First-principles data

Within PBE+D3(BJ), a Mo dopant on a W site in WNbSe<sub>4</sub> (space group P-6m2) (1 of 4 replaced) is found to have a density of states within about 0.4 eV of the Fermi level of 0.398 states/eV per atom.
C (space group Fd-3m) was studied in GW (G₀W₀@PBE), where its calculated band gap equals 5.53 eV. As measured, C (Fd-3m) has a band gap of 5.33 eV (diamond, indirect).
A Ga dopant on an Al site in layered hexagonal AlN (space group P6<sub>3</sub>/mmc) (1 of 16 replaced) was studied in DFT-PBEsol, where its lattice constant a equals 3.302 Å, its lattice constant c equals 4.173 Å, its mean distance from the doped site to its 5 nearest neighbours equals 2.018 Å and its change in volume per atom equals 0.861 %.
In<sub>5</sub>PAs<sub>4</sub> (space group R3m) was studied in DFT-PBEsol, where its lowest optical phonon at the zone centre (negative if imaginary) equals 31.22 cm⁻¹.
NiCo<sub>3</sub>YB (space group P6/mmm) was studied in DFT-PBEsol, where its density equals 7.912 g/cm³, its mean distance to the nearest neighbour equals 2.223 Å, its lattice constant a equals 4.874 Å, its lattice constant c equals 6.838 Å, its mean distance from Ni to its 2 nearest neighbours equals 2.411 Å and its mean distance from Co to its 2 nearest neighbours equals 2.029 Å.
the FeB-type TiSi(010) surface (film thickness 5.4 Å) was studied in DFT-r2SCAN, where its surface energy equals 1.99 J/m².
Within MACE-MPA-0 (machine-learned potential), NbTi<sub>2</sub>N<sub>3</sub> (space group P-3m1) is found to have an elastic constant C44 of 197.1 GPa, a Poisson's ratio (Hill average) of 0.274, a longitudinal speed of sound in a polycrystal of 8.496 km/s, a transverse speed of sound in a polycrystal of 4.739 km/s and an elastic Debye temperature of 730.1 K.
Within DFT-PBEsol, the (11-20) surface of InAlSb2 (space group P3m1) (8.9 Å film) is found to have a surface energy of 0.45 J/m².
Within DFT (LDA), the GeSiO<sub>4</sub>(010) surface (space group Cmmm) (film thickness 9.2 Å) (remark: doubtful: it includes the strain energy of another functional's geometry) is found to have a surface energy of 1.62 J/m².
Within DFT (LDA), a neutral P-on-In antisite in Pt10In2AsP (space group Pmmm) (28-atom cell, from the pure elements) is found to have a formation energy of 2.09 eV.
Within DFT-r2SCAN, the GaCl<sub>2</sub>(001) surface (space group Pnna) (film thickness 14.2 Å) is found to have a calculated smallest direct gap of 4.351 eV.
Within DFT (LDA), Pd<sub>4</sub>SeO<sub>3</sub> (space group I-42m) is found to have a formation energy of -0.50 eV per atom.
the zincblende MgSe(110) surface (film thickness 8.4 Å) was studied in DFT-PBEsol, where its ionization potential equals 6.32 eV.
Within DFT-PBEsol, the AlScN<sub>2</sub>(110) surface (space group P4/mmm) (film thickness 4.3 Å) is found to have a surface energy of 1.23 J/m².
Sn substituting for Sc in thortveitite (Sc2Si2O7) (space group C2/m) (1 in 10) was studied in RPBE, where its calculated widest gap near the Fermi level equals 2.250 eV and its calculated gap between filled and empty levels equals 0.363 eV.
Within DFT-PBEsol, Al<sub>4</sub>P<sub>3</sub>As (space group R3m) is found to have a bulk modulus of 83 GPa.